When H_i in a-InGaZnO4 (quench rate 270 K/ps) (q = -1, H–Zn = 1.59 and 2.02 Å, nearest O at 2.65 Å from H) is calculated with r2SCAN meta-GGA (remark: a learned potential made the glass; this method's wavenumbers just missed their lab check), the maximum harmonic vibrational wavenumber of H is 1684 cm^-1 and the Bader charge on H is -0.43 e.